Task: estimate the r²SCAN result for the 84 O atoms in amorphous Ga-Zn oxide (Ga:Zn = 1:2) (defect-free, quenched sample 6) (remark: such values missed their lab check; a learned potential made the glass).
Answer: overall mean magnitude of the ¹⁷O NMR quadrupolar coupling C_Q 3.64 MHz, mean absolute ¹⁷O quadrupolar coupling constant C_Q over the 42 sites coordinated by 3 metal atoms 4.68 MHz and mean absolute ¹⁷O quadrupolar coupling constant C_Q over the 42 sites coordinated by 4 metal atoms 2.60 MHz

Task: estimate the r²SCAN result for amorphous indium-zinc oxide (1:1 In:Zn) (defects: none) (remark: such values missed their lab check; a learned potential made the glass).
Answer: site- and sample-averaged magnitude of the quadrupolar coupling C_Q for ¹⁷O (7 quenched samples) 2.65 MHz, mean absolute ¹⁷O quadrupolar coupling constant C_Q (minimum of 7 quenched samples) 2.51 MHz, ¹⁷O NMR quadrupolar coupling C_Q (mean absolute value, maximum over 7 melt-quench models) 2.89 MHz, 1σ spread of the average magnitude of the ¹⁷O nuclear quadrupole coupling constant (C_Q) over 7 quenched structures 0.13 MHz, mean size of the quadrupole coupling C_Q of ⁶⁷Zn, mean over 7 quenched samples 21.2 MHz and mean size of the quadrupole coupling C_Q of ⁶⁷Zn, lowest of 7 quenched samples 18.9 MHz

Q: What does r²SCAN give for the 84 O atoms in amorphous indium-zinc oxide (1:2 In:Zn) (undefected host, quenched structure no. 3) (remark: such values missed their lab check; a learned potential made the glass)?
A: The overall mean magnitude of the ¹⁷O NMR quadrupolar coupling C_Q is 2.22 MHz, the mean absolute ¹⁷O quadrupolar coupling constant C_Q over the 3 sites coordinated by 3 metal atoms is 3.98 MHz, the mean absolute ¹⁷O quadrupolar coupling constant C_Q over the 76 sites coordinated by 4 metal atoms is 2.14 MHz and the mean absolute ¹⁷O quadrupolar coupling constant C_Q over the 5 sites coordinated by 5 metal atoms is 2.28 MHz.

Q: What does r²SCAN give for amorphous In-Zn oxide (In:Zn = 1:3) (defect-free) (remark: such values missed their lab check; a learned potential made the glass)?
A: The site- and sample-averaged magnitude of the quadrupolar coupling C_Q for ¹⁷O (7 quenched samples) is 2.44 MHz, the mean absolute ¹⁷O quadrupolar coupling constant C_Q (minimum of 7 quenched samples) is 2.33 MHz, the ¹⁷O NMR quadrupolar coupling C_Q (mean absolute value, maximum over 7 melt-quench models) is 2.58 MHz, the 1σ spread of the average magnitude of the ¹⁷O nuclear quadrupole coupling constant (C_Q) over 7 quenched structures is 0.11 MHz, the mean size of the quadrupole coupling C_Q of ⁶⁷Zn, mean over 7 quenched samples is 20.5 MHz and the mean size of the quadrupole coupling C_Q of ⁶⁷Zn, lowest of 7 quenched samples is 18.9 MHz.

Task: estimate the HSE06 on r2SCAN geometries result for the 108 O atoms in amorphous indium-gallium oxide (1:2 In:Ga) (undefected host, quenched structure no. 7) (remark: such values missed their lab check; a learned potential made the glass).
Answer: overall mean magnitude of the ¹⁷O NMR quadrupolar coupling C_Q 4.71 MHz, mean absolute ¹⁷O quadrupolar coupling constant C_Q over the 82 sites coordinated by 3 metal atoms 5.19 MHz and mean absolute ¹⁷O quadrupolar coupling constant C_Q over the 24 sites coordinated by 4 metal atoms 2.95 MHz